First-principles data

| formula | symmetry | case | method | remark | result | lab value |
|---|---|---|---|---|---|---|
| amorphous In-Ga-Zn-O (In:Ga:Zn = 1:1:4) | - | O atom (bonded to 2 Ga and 2 Zn; to 1 Ga and 3 Zn without the defect; 2.40 Å from the defect) at an O vacancy holding one H (charge +1; as H on metal; the missing O was bonded to 1 Ga and 3 Zn; nearest metals Ga at 1.7 Å, Zn at 1.9 Å, Zn at 2.5 Å, Zn at 2.6 Å and Zn at 3.2 Å) | HSE06 on r2SCAN geometries | such values missed their lab check; a learned potential made the glass; includes a lasting rearrangement of the glass | C_Q (e²qQ/h) of ¹⁷O -2.61 MHz | - |
| monoclinic HfO2(010) between TiN(001) electrodes with 3.7 more O per nm² | - | O atom (bonded to 1 Si at 1.67 Å and 2 Hf at 2.11 to 2.28 Å; bonded to the added Si; 2.0 Å into the monoclinic HfO2(010) from the electrode's outer plane) at Si on Ti's site (0.4 Å outside the electrode's outer plane) in a stack | r2SCAN ΔSCF | atoms' shifts narrowly missed their lab check; one small model of the interface; the oxide's binding energies are probably too high | oxygen 1s photoelectron binding energy Eb below the Fermi level, calibrated to one experimental reference line 531.49 eV | - |
| conversion of adsorbed CH2CO and adsorbed oxygen into adsorbed CHCO and adsorbed OH on Ir(111) | - | - | RPBE//rev-vdW-DF2 | - | E_act vs. separately adsorbed reactants 1.08 eV | - |
| Al(CH2CHCH2)(C2H5) adsorbed on the Al/Rh-terminated RhAl(110) surface | - | - | rev-vdW-DF2 | a bond is so stretched that an adsorbate may be little more than its pieces | shortest Al-Rh distance (adsorbate Al, surface Rh) 2.35 Å; shortest Al_ads–Al_surf distance 2.89 Å; shortest C-Rh distance (adsorbate C, surface Rh) 2.23 Å; Al–C bond distance in the adsorbate 1.97 Å; largest C-C bond length inside the adsorbate 1.54 Å | - |
| CH3CH(CH2)O on the Si/Ti-terminated C54 TiSi2(131) surface (a < b < c setting) | - | - | r2SCAN+rVV10//rev-vdW-DF2 | the same calculation in rev-vdW-DF2 missed its lab check | energy of formation from CH4(g), H2O(g) and H2(g) 0.78 eV | - |
| yttrium-doped Hf0.5Zr0.5O2 in the polar Pca2_1 phase, Y on 6.25% of cation sites with compensating V_O on 1.56% of O sites | - | Hf15Zr15Y2O63 SQS supercell, one configuration, matched to the polar phase's (001) plane at -1% biaxial strain, own lowest-energy orientation | r2SCAN+rVV10 | - | mean qB(Y) 2.23 e; mean qB(Hf) 2.73 e; mean qB(Zr) 2.68 e; mean qB(O) -1.36 e | - |
| interstitial H near the interface of Al2O3 on GaN(0001) | - | 5.1 Å into the GaN from interface 2, the N face, (000-1), of GaN against Al2O3, bonded to 1 N at charge +1, bonded to 3 Ga at charge -1 | HSE06 | one site in one model; one charge is only metastable; this method missed its lab check | (+1/0) charge transition level above the VBM of GaN 3.95 eV; Ec − E(+1/0), GaN -0.74 eV; thermodynamic transition level ε(+1/0) relative to the valence band maximum of amorphous Al2O3 5.44 eV; energy from the +1/0 transition level up to the amorphous Al2O3 CBM 0.00 eV | - |
| OH/H2O-terminated AlN(0001) (3:1 ratio, all surface Al atoms capped) | - | band of the O-H stretch of weakly hydrogen-bonded OH bonded to Al (the lower in wavenumber of 2 such; 5 modes per cell), 1.0 nm² supercell | r2SCAN+rVV10 | not checked against measurements; the slab has an unscreened polarization field; noisy force constants | infrared band strength per cell for out-of-plane polarisation 39 km/mol | - |
| gas-phase abstraction Rh(EtCp)(chd) + H → Rh(cyclo[C(CH2CH2)CHCHCHCH])(chd) + H2 | - | chd: 1,3-cyclohexadiene | ωB97M-V//ωB97X-D3(BJ) | - | ratio of the Eckart tunneling-corrected to the uncorrected rate constant for the highest TS at 100 °C 3.6; ratio of the Eckart tunneling-corrected to the uncorrected rate constant for the highest TS at 200 °C 2.2; ratio of the Eckart tunneling-corrected to the uncorrected rate constant for the highest TS at 300 °C 1.7; ratio of the Eckart tunneling-corrected to the uncorrected rate constant for the highest TS at 400 °C 1.5 | - |
| HfF4 bulk | C2/c | etch reaction HfF4(s) + pyridine(g) → HfF4(py)(g) (py = pyridine) | RPBE//r2SCAN+rVV10 | only r2SCAN+rVV10 has a lab check's verdict | overall reaction energy per atom removed -0.21 eV | - |
| surface dissociation step CH3CH2CH2* + * → CH3CHCH2* + H* on Al/Ir-terminated IrAl(110) | - | - | r2SCAN+rVV10//rev-vdW-DF2 | not checked against measurements | surface reaction energy ΔE, each adsorbate in its own cell -0.74 eV | - |
| Cl impurity at the bcc Mo Σ9 (114)[1-10] symmetric tilt GB | - | interstitial dopant, areal concentration 2.37×10¹⁸ m⁻² | LAK + Landauer transport | the same calculation in r2SCAN missed its lab check on pure metals' clean boundaries; may not be converged | ΔRA relative to the clean boundary 0.19 fΩ m²; AR 1.15 fΩ m²; electron reflection coefficient R (mean) 57.6 %; conductance per area from the Landauer formula 0.5024 ×10¹⁵ S/m² | - |
| SiH3N(C(CH3)(NCH3))(CH3) adsorbed on Si-terminated MnP-type RhSi(011) (axes b < a < c) | - | - | r2SCAN+rVV10//rev-vdW-DF2 | the same calculation in rev-vdW-DF2 missed its lab check; some starts fell apart, so it may be short-lived | adsorption energy, with more negative values meaning stronger binding -1.87 eV; reaction energy of formation from gaseous CH4, NH3, SiH4 and H2 3.00 eV | - |
| amorphous In-Ga oxide (In:Ga = 1:1) | - | In atom (neighbours O at 2.07, 2.15, 2.16, 2.19 and 2.30 Å; nearest metal Ga at 3.08 Å; 4.47 Å from the defect) at interstitial H (charge 0; as H on metal; nearest metals Ga at 1.9 Å, Ga at 2.5 Å, In at 2.7 Å, Ga at 2.7 Å and In at 2.7 Å) | LAK on r2SCAN geometries | a learned potential made the glass; this form is never the stable one in HSE06 | s-projected atomic spin population (PAW sphere) 0.003 electrons; p spin population ρp inside the atom's PAW sphere 0.004 electrons; d component of the site-projected spin magnetisation (PAW sphere) 0.001 electrons | - |
| freestanding (101)-oriented rutile TiO2 (P42/mnm) film 4 cation layers thick | - | clean slab | one-shot HSE06 on r2SCAN+rVV10 orbitals and geometries | not checked against measurements | γ_surf (mean of both faces) 1.08 J/m2 | - |
| gaseous BCl(OH)⁺ | - | singlet, cation of: chloro(hydroxo)boron | ωB97X-D3(BJ) | - | vibrational zero-point energy 0.477 eV | - |
| amorphous Si3N4 with surface densities of 4.3 NH2 and 4.3 NH per nm² | - | SiH3Cl adsorbed, 1.16 nm² surface unit cell | transition-state theory on r2SCAN+rVV10 | not checked against measurements; one patch of a glass that a learned potential made; the slab has a lower form | activation energy of non-dissociative desorption at 250 °C (Arrhenius) 0.71 eV; log10 of the prefactor of molecular desorption in s⁻¹ at 250 °C 17.0; 150 °C rate constant for desorption as the intact molecule, as log10(k/s⁻¹) 8.5; 250 °C rate constant for desorption as the intact molecule, as log10(k/s⁻¹) 10.1; 350 °C rate constant for desorption as the intact molecule, as log10(k/s⁻¹) 11.2; 450 °C rate constant for desorption as the intact molecule, as log10(k/s⁻¹) 12.0 | - |
| gas-phase negative ion formation via e⁻ + ZrOCl → ZrO + Cl⁻ | - | - | r2SCAN-D4//ωB97X-D3(BJ) | not checked against measurements; a ground state's spin is unsure | thermodynamic energy threshold E_thr at 0 K 1.39 eV | - |
| silyl-transfer reaction SnCl2 + Si2H6 → Sn(SiH3)Cl + SiH3Cl in the gas phase | - | - | transition-state theory with Eckart tunneling on r2SCAN-D4//ωB97X-D3(BJ) | not checked against measurements | log10 k_HPL at 100 °C (k in cm³/molecule/s) -29.9; log10 k_HPL at 200 °C (k in cm³/molecule/s) -26.7; log10 k_HPL at 300 °C (k in cm³/molecule/s) -24.5; log10 k_HPL at 400 °C (k in cm³/molecule/s) -23.0 | - |
| alpha-Al2O3 | R-3c | carbon substituting for aluminum neighboring zinc substituting for aluminum, charge +2, C1 symmetry, atom: the defect's C, with 3 O as neighbours | r²SCAN | - | largest principal self-force constant with all other atoms frozen 70.1 eV/Å²; intermediate principal value of the onsite force-constant tensor Φii (all other atoms clamped) 64.1 eV/Å²; on-site IFC (softest axis, other atoms fixed) 23.7 eV/Å² | - |
| Si | Fd-3m | decohesion at a (111) layer of lead atoms substituting for silicon, lead sheet concentration 1.95/nm², equivalent to 1 in every 4 primitive planar cells, neutral supercell, split at an interlayer distance of 2.36 Å and then relaxed, Pb on the exposed face | r²SCAN | may depend on the slab's thickness; may be a surface state | vacuum-referenced binding energy of the highest occupied state of the Pb-bearing face 4.37 eV | - |
| reaction Ru(PhEt)(chd)(g) + 28 H2O(g) → Ru(s) + 14 CO2(g) + 37 H2(g) | - | PhEt: ethylbenzene, chd: 1,3-cyclohexadiene | ωB97M-V with measured sublimation enthalpies | this method missed its lab check | ΔH_rxn(298 K) 11.47 eV | - |
| Cs | Im-3m | - | RPBE | - | lattice parameter a 6.409 Å | a = 6.067 Å (bcc) |
| monoclinic HfO2 | P21/c | C on O's site next to Si on Hf's site, charge +3, spin 1/2, on the O site with 3 Hf at a mean 2.08 Å, about C1 symmetry, nucleus: O with 1 C at 1.38 Å and 2 Hf at 2.12 to 2.19 Å, 1.38 Å from the atom with the most spin | r2SCAN on HSE06 geometries | in a test radical the isotropic part was over 25% off the all-electron value | ¹⁷O hyperfine coupling (Axx + Ayy + Azz)/3 -23.0 MHz; ¹⁷O dipolar hyperfine coupling T (A∥ = a_iso + 2T) -13.5 MHz | - |